First-principles data

We ran DFT-LDA on LaFe4Al8 (space group I4/mmm) (non-spin-polarized) (remark: doubtful: it includes the strain energy of another functional's geometry) and found that its energy relative to the ferromagnetically initialized state is 44.17 meV per Fe atom.

We ran r2SCAN meta-GGA on Sr2FeAsO6 (space group I4/m) (magnetic moments reversed on every other (001) plane) (remark: doubtful: it includes the strain energy of another functional's geometry) and found that its energy relative to the ferromagnetically initialized state is -81.09 meV per Fe atom.

We ran r2SCAN meta-GGA on Cs2RbFeF6 (space group I4/m) (magnetic moments reversed on every other (101) plane) (remark: doubtful: it includes the strain energy of another functional's geometry) and found that its energy relative to the ferromagnetically initialized state is 0.10 meV per Fe atom.

We ran AM05 on iron distannide (FeSn2) (space group Fddd) (non-spin-polarized) (remark: doubtful: it includes the strain energy of another functional's geometry) and found that its energy relative to the ferromagnetically initialized state is 50.73 meV per Fe atom.

When PtPd3Fe4 (space group I4/mmm) (non-spin-polarized) is calculated with r2SCAN meta-GGA (remark: doubtful: it includes the strain energy of another functional's geometry), the energy relative to the ferromagnetically initialized state is 1624 meV per Fe atom.

When Sc2FeZn4Ge2 (space group I4/mmm) (non-spin-polarized) is calculated with HSE06 hybrid DFT (remark: doubtful: it includes the strain energy of another functional's geometry), the energy relative to the ferromagnetically initialized state is 1765 meV per Fe atom.

We ran r2SCAN meta-GGA on ScFeAl2 (space group Cmcm) (spins alternating (001) planes) (remark: doubtful: it includes the strain energy of another functional's geometry) and found that its energy relative to the ferromagnetically initialized state is 38.04 meV per Fe atom.

When Ag2AlFeCl6I2 (space group P1) (magnetic moments reversed on every other (010) plane) is calculated with DFT-LDA (remark: doubtful: it includes the strain energy of another functional's geometry), the energy relative to the ferromagnetically initialized state is -19.34 meV per Fe atom.

We ran rVV10 on Fe3Au8 (space group C2/m) (no spin) (remark: doubtful: it includes the strain energy of another functional's geometry) and found that its energy relative to the ferromagnetically initialized state is 1069 meV per Fe atom.